| compound | symmetry | functional | bulk modulus [GPa] |
|---|---|---|---|
| CuNiCo | P4/nmm, #129 | EAM (force field) | 147 |
| AlZnAgSc | F-43m, #216 | MACE-MPA-0 (machine-learned potential) | 84 |
| AlGaZn2 | Pmma, #51 | DFT-PBEsol | 79 |
| C2H10N2OTe3W | P21/c | rVV10 | 17 |
| GaAu4Mg3 | P4/mmm, #123 | MACE-MPA-0 (machine-learned potential) | 76 |
| Pd2CoFe3 | C2/m, #12 | DFT-r2SCAN | 175 |
| Pu2O2Te | P-3m1, #164 | MACE-MPA-0 (machine-learned potential) | 91 |
| Li3AgY4Se8 | P-3m1 | PET-OMAD-S (machine-learned potential) | 45 |
| W5SiN6 | P3m1, #156 | DFT-r2SCAN | 310 |
| Ir2RuZr | P4/mmm, #123 | optB88-vdW | 264 |
| RbZn4P3 | R-3m | PBEsol+D3(BJ) | 62 |
| CuPd7 | Fmmm, #69 | PET-OMat-S (machine-learned potential) | 155 |